Calculated properties

fluorinated monoclinic HfO2(-111), with 18.3 F per nm², reaction Hf(OCH3)* + 3 F* → Hf vacancy + HfF3(OCH3)(g) at a top Hf atom (originally bonded to 6 F; already out on the surface, 6.3 Å from its lattice site), in a rebuilt form of the surface, 1.31 nm² cell by HSE06-D3(BJ)//r2SCAN+rVV10 (remark: not checked against measurements; includes a rearrangement of the surface; the surface has many rebuilt forms, and lower ones may exist; the surface is metastable, as it has a lower form) -> E_des of the etch product 2.71 eV
GaF3(01-12) carrying one additional GaF3 formula unit, reaction GaBr* + 2 F* → GaF2Br(g) at the added Ga atom (originally bonded to 6 F), 2.01 nm² cell by r2SCAN+rVV10 (remark: not checked against measurements) -> E_des of the etch product 2.86 eV
CuCl2 (001) surface, reaction Cu(OH)* + Cl* → Cu vacancy + CuCl(OH)(g) at a top Cu atom (originally bonded to 4 Cl), 1.67 nm² cell by r2SCAN+rVV10 (remark: not checked against measurements; a lower magnetic state may exist) -> E_des of the etch product 3.84 eV
MgCl2 (10-14) surface, reaction Mg(CH3COO)2* → Mg vacancy + Mg(CH3COO)2(g) at a top Mg atom (originally bonded to 5 Cl), 1.56 nm² cell by RPBE//r2SCAN+rVV10 (remark: not checked against measurements) -> E_des of the etch product 1.06 eV
HfF4 (-111) surface, reaction HfH* + 3 F* → Hf vacancy + HfHF3(g) at a top Hf atom (originally bonded to 6 F), 1.78 nm² cell by rev-vdW-DF2//r2SCAN+rVV10 (remark: not checked against measurements) -> E_des of the etch product 2.49 eV
Ni(111) with an adatom, reaction Ni(hfac)* → Ni(hfac)(g) at the added Ni atom (originally bonded to 3 Ni), 1.30 nm² cell by RPBE//r2SCAN+rVV10 (remark: not checked against measurements) -> E_des of the etch product 0.23 eV
α-AlF3(11-20) surface, reaction AlBr3* → Al vacancy + AlBr3(g) at a top Al atom (originally bonded to 5 F), 1.39 nm² cell by RPBE//r2SCAN+rVV10 (remark: not checked against measurements; a state may be metastable) -> E_des of the etch product 0.59 eV
clean α-Fe2O3(01-12) surface, reaction Fe(hfac)3* + 3 H* (on O) → Fe vacancy holding 3 H + Fe(hfac)3(g) at a top Fe atom (originally bonded to 5 O), 1.35 nm² cell by RPBE//r2SCAN+rVV10 (remark: not checked against measurements; a state may be metastable; another spin state is close in energy; crowded by its periodic images) -> E_des of the etch product -1.36 eV
HfF4(100), reaction Hf(CF3COO)4* → Hf vacancy + Hf(CF3COO)4(g) at a top Hf atom (originally bonded to 6 F), 1.52 nm² cell by rev-vdW-DF2//r2SCAN+rVV10 (remark: not checked against measurements; a state may be metastable) -> E_des of the etch product 3.24 eV
CuCl(110), reaction CuI* → Cu vacancy + CuI(g) at a top Cu atom (originally bonded to 3 Cl), 1.60 nm² cell by HSE06-D3(BJ)//r2SCAN+rVV10 (remark: not checked against measurements; the whole slab distorted, so it may not be the real surface) -> E_des of the etch product 3.14 eV
fluorinated (110) face of rutile-phase SnO2 carrying 9.3 fluorine atoms per square nanometer, reaction Sn(NH2)* + 3 F* → Sn vacancy + SnF3(NH2)(g) at a top Sn atom (originally bonded to 5 O and 1 F), 1.29 nm² cell by HSE06-D3(BJ)//r2SCAN+rVV10 (remark: not checked against measurements; a state may be metastable; sensitive to the slab's thickness) -> E_des of the etch product 5.73 eV
CaF2 (111) surface, reaction Ca(HCOO)2* → Ca vacancy + Ca(HCOO)2(g) at a top Ca atom (originally bonded to 7 F), 1.52 nm² cell by RPBE//r2SCAN+rVV10 (remark: not checked against measurements) -> E_des of the etch product 3.27 eV
NiF2 (110) surface, reaction Ni(OCH3)* + F* → Ni vacancy + NiF(OCH3)(g) at a top Ni atom (originally bonded to 5 F), 1.20 nm² cell by rev-vdW-DF2//r2SCAN+rVV10 (remark: not checked against measurements) -> E_des of the etch product 4.14 eV
BaF2 (111) surface, reaction Ba(CH3)2* → Ba vacancy + Ba(CH3)2(g) at a top Ba atom (originally bonded to 7 F), 1.48 nm² cell by HSE06-D3(BJ)//r2SCAN+rVV10 (remark: not checked against measurements) -> E_des of the etch product 5.38 eV
clean (111) surface of CuO, reaction Cu(Me2amd)2* + 2 H* (on O) → Cu vacancy holding 2 H + Cu(Me2amd)2(g) (Me2amd = N,N'-dimethylacetamidinate) at a top Cu atom (originally bonded to 3 O), 1.39 nm² cell by HSE06-D3(BJ)//r2SCAN+rVV10 (remark: not checked against measurements; a state may be metastable; another spin state is close in energy; crowded by its periodic images; r2SCAN+rVV10 distorts this crystal's cell) -> E_des of the etch product 3.25 eV
CuBr (110) surface, reaction Cu(NH3)2* + Br* → Cu vacancy + CuBr(NH3)2(g) at a top Cu atom (originally bonded to 3 Br), 1.78 nm² cell by r2SCAN+rVV10 (remark: not checked against measurements; a state is an ion pair, not a neutral adsorbed molecule; the whole slab distorted, so it may not be the real surface) -> E_des of the etch product 2.32 eV
LaCl3 (10-10) surface, reaction La(CF3COO)3* → La vacancy + La(CF3COO)3(g) at a top La atom (originally bonded to 8 Cl), 1.96 nm² cell by ωB97M-V//r2SCAN+rVV10 (remark: not checked against measurements) -> E_des of the etch product 5.65 eV
CoCl2(10-14) carrying one additional CoCl2 formula unit, reaction CoI2* → CoI2(g) at the added Co atom (originally bonded to 4 Cl), 1.49 nm² cell by RPBE//r2SCAN+rVV10 (remark: not checked against measurements; its electronic state is in doubt) -> E_des of the etch product 0.31 eV
α-PdCl2(110) surface, reaction Pd(hfac)* + Cl* → Pd vacancy + PdCl(hfac)(g) at a top Pd atom (originally bonded to 4 Cl), 1.55 nm² cell by r2SCAN+rVV10 (remark: not checked against measurements) -> E_des of the etch product 3.63 eV
LiF(100), reaction Li(dmae)* → Li vacancy + Li(dmae)(g) (dmae = 2-dimethylaminoethoxide) at a top Li atom (originally bonded to 5 F), 1.18 nm² cell by HSE06-D3(BJ)//r2SCAN+rVV10 (remark: not checked against measurements) -> E_des of the etch product 4.10 eV